Computed values

r2SCAN on r2SCAN+rVV10 geometries run on bare W(110), surface W atom (bonded to 10 W, and to O and C of the adsorbate; level with the adsorbate-free surface's top heavy atom; one of 3 alike) beside intact adsorbed tricarbonyl(2,3-dimethylbutadiene)ruthenium, coverage 0.88 per nm² (remark: at best metastable, as a reacted form is lower) finished: ground-state Bader charge of W = 0.33 e, W Bader charge (core-hole state, incl. hole charge) = -0.24 e, max–min spread in initial-state W 4f7/2 chemical shifts among like atoms = 0.12 eV